First-principles data

When Mo$_4$Pd$_3$Pt$_5$ (space group C2, monoclinic) is calculated with SevenNet-0 (machine-learned potential), the volume is 15.4 Å3/atom. We ran r2SCAN+D3(BJ)-ATM on Bi$_{Sc}$ in scheelite ScVO$_4$ (1 out of 8) and found that its substitution energy E$_{sub}$ is 6.56 eV. We ran r2SCAN+SOC on neutral V$_{Ge}$ (site 2 of 5) in Ti$_4$GaGe$_7$ (space group C2, monoclinic) (pure-element reservoirs, 48-atom supercell) (remark: doubtful: it includes the strain energy of another functional's geometry) and found that its formation enthalpy is 0.91 eV. We ran PBEsol on neutral V$_{In}$ (site 2 of 5) in In$_8$N$_3$As$_5$ (space group Pmm2, orthorhombic) (pure-element reservoirs, 32-atom supercell) (remark: doubtful) and found that its formation enthalpy is 3.25 eV. We ran PBEsol on sulfur on the chlorine site in monoclinic ClN₃Pb (space group P2₁/m) (on 1 of 6 sublattice sites) (remark: doubtful) and found that its total magnetic moment per cell is 0.499 μB and its maximum site-projected spin moment is 0.166 μB. We ran PBEsol on the (110) surface of Ni$_2$AuCu (space group P4mm, tetragonal) (slab thickness = 3.8 Å) (remark: doubtful) and found that its net magnetization is 0.26 μB/atom. When neutral V$_{Ti}$ in Sr$_3$ScTi$_2$O$_9$ (space group P-3m1, trigonal) (pure-element reservoirs, 30-atom supercell) is calculated with HSE06 (remark: doubtful: it includes the strain energy of another functional's geometry), the formation enthalpy is 20.26 eV. We ran PBEsol+DMFT on neutral V$_{Hf}$ in Hf$_2$Fe$_3$Sn (space group P6$_3$/mmc, hexagonal) (36-atom supercell) and found that its maximum long-time d-shell magnetic moment in the paramagnetic phase is 1.287 μB and its instantaneous d-shell moment (maximum over sites) is 2.131 μB. We ran HSE06 on the (11-20) surface of Zr$_2$Nb$_2$C$_3$ (space group R-3m, rhombohedral) (slab thickness = 4.8 Å) and found that its density of electronic states g(E) within roughly 0.2 eV on either side of the Fermi level is 0.577 states/eV per atom. We ran DD-RSH-CAM on a neutral Br vacancy in Cs2CuAuCl2Br4 (space group I4/mmm) (30-atom cell) (remark: doubtful) and found that its calculated largest energy gap near the Fermi level is 1.078 eV. When the (100) surface of SrBe$_2$PAs (space group I4mm, tetragonal) (slab thickness = 7.4 Å) is calculated with r2SCAN (remark: doubtful: the cells may differ in a second way, such as a distortion that only some of them made, so their differences needn't come from the stated change), the surface formation energy is 0.69 J m-2. We ran SevenNet-0 (machine-learned potential) on Hf$_{Ta}$ in Ta$_2$Nb$_2$CrC$_5$ (space group R-3m, rhombohedral) (1 out of 8) and found that its substitution energy E$_{sub}$ is -0.89 eV. When the (100) surface of Ba$_2$Cu$_2$Cd$_2$S$_5$ (space group C2/m, monoclinic) (slab thickness = 19.9 Å) is calculated with r2SCAN+SOC, the electron affinity is 2.30 eV. We ran PBEsol on neutral V$_{Ge}$ (next to 3 Ca and 6 Mg) in CaMgGe (space group P31m, trigonal) (27-atom supercell) and found that its calculated HOMO-LUMO gap is 0.000 eV. We ran HSE06 on Co$_{Ni}$ in Ni$_3$ZnSi$_2$ (space group P6/mmm, hexagonal) (1 out of 18) and found that its density of electronic states g(E) within roughly 0.4 eV on either side of the Fermi level is 0.307 states/eV per atom. When Sb substituting for Te (site 2 of 2) in Pt2S2SeTe (space group P3m1) (1 in 6) is calculated with r2SCAN+D3(BJ), the density of electronic states g(E) within roughly 0.4 eV on either side of the Fermi level is 0.184 states/eV per atom. We ran mBEEF on HfNb5B4 (space group P4/m) and found that its density of electronic states g(E) within roughly 0.4 eV on either side of the Fermi level is 0.394 states/eV per atom and its formation energy referenced to the P4/mbm phases of Nb$_3$B$_2$ and Hf$_3$B$_2$ is 12.87 meV/atom. When TaCo$_3$ (space group I4/mmm, tetragonal) is calculated with HISS, the net magnetization is 0.97 μB/atom. When CuSn$_2$Sb$_3$ (space group Cc, monoclinic) is calculated with BEEF-vdW, the density of electronic states g(E) within roughly 0.4 eV on either side of the Fermi level is 0.160 states/eV per atom. We ran HSE06 on the (110) surface of SrCuMnSe$_3$ (space group Cmcm, orthorhombic) (slab thickness = 3.7 Å) and found that its maximum site-projected spin moment is 4.250 μB. We ran r2SCAN+rVV10 on Zr$_{Nb}$ (site 2 of 2) in MnNb$_2$S$_4$Se$_2$ (space group P3m1, trigonal) (1 out of 8) (remark: not the ground state) and found that its density of electronic states g(E) within roughly 0.4 eV on either side of the Fermi level is 0.366 states/eV per atom, its degree of spin polarisation around E$_F$ is 8.41 %, its total magnetic moment per cell is 17.65 μB and its maximum site-projected spin moment is 3.412 μB. We ran PBEsol on neutral Ga$_{Cu}$ in YCu$_4$Ga$_8$ (space group C2/m, monoclinic) (26-atom supercell) and found that its density of electronic states g(E) within roughly 0.4 eV on either side of the Fermi level is 0.301 states/eV per atom. When Ni$_6$ZnSn (space group P-6m2, hexagonal) is calculated with r2SCAN, the length of lattice vector a is 5.148 Å and the cell length c is 4.128 Å. We ran r2SCAN on the (11-20) surface of Ta$_2$CN (space group P-6m2, hexagonal) (slab thickness = 4.5 Å) and found that its density of electronic states g(E) within roughly 0.2 eV on either side of the Fermi level is 0.681 states/eV per atom. When the (100) surface of NbFeNi$_2$ (space group I4/mmm, tetragonal) (slab thickness = 9.0 Å) is calculated with HSE06, the density of electronic states g(E) within roughly 0.2 eV on either side of the Fermi level is 0.349 states/eV per atom, the degree of spin polarisation around E$_F$ is -33.31 % and the maximum site-projected spin moment is 3.393 μB. We ran PBEsol on CuAgHgSiSe$_2$Te$_2$ (space group Aem2, orthorhombic) (remark: doubtful: the gap is so narrow that the bands may be inverted) and found that its m$_e$* is 0.04 m_0. We ran r2SCAN on a vanadium atom occupying a Cr lattice site (site 1 of 2) in Cr$_3$Mn$_3$O$_8$ (space group C2/m, monoclinic) (1 out of 6) (remark: not the ground state) and found that its total magnetic moment per cell is 45 μB and its maximum site-projected spin moment is 4.148 μB. We ran r2SCAN+SOC on a neutral tungsten vacancy (site 1 of 2) in orthorhombic titanium niobium tungsten nitride TiNbW₄N₆ (space group Pmm2) (periodic cell with 48 atoms) and found that its density of electronic states g(E) within roughly 0.4 eV on either side of the Fermi level is 0.289 states/eV per atom. We ran HSE06 on Hf$_{W}$ in VWGeSi$_3$ (space group Amm2, orthorhombic) (1 out of 6) and found that its density of electronic states g(E) within roughly 0.4 eV on either side of the Fermi level is 0.240 states/eV per atom. When the (110) surface of Ca$_2$PdAu (space group Fm-3m, cubic) (slab thickness = 5.0 Å) is calculated with HISS+SOC (remark: doubtful), the density of electronic states g(E) within roughly 0.2 eV on either side of the Fermi level is 0.416 states/eV per atom. When a 2D sheet of Al$_3$B$_5$N$_5$P$_3$ (space group Cm, monoclinic) (1-layer-thick film) is calculated with r2SCAN+D3(BJ) (remark: doubtful), the electron affinity is 3.88 eV. When neutral O$_{i}$ in Ru$_5$Co (space group R32, rhombohedral) (ruthenium-rich, 24 atoms/cell) is calculated with PBEsol, the formation enthalpy is 1.17 eV.